With r²SCAN, we obtain for the (201) orthorhombic YNi₄Ge₂ surface (Pnma) (spin-restricted) a γ_surf of 1.40 J/m2.
With r2SCAN+rVV10, we obtain for the (001) monoclinic Ba₃Zn₂Sb₄ surface (C2/m) a γ_surf of 0.61 J/m2.
With r2SCAN+rVV10, we obtain for the (0001) rhombohedral TlBS₂ surface (R-3m) a γ_surf of 0.25 J/m2.
Calculations on the (3-1-21) rhombohedral Nb₈Fe surface (R-3) with r2SCAN+rVV10 yield a γ_surf of 2.77 J/m2.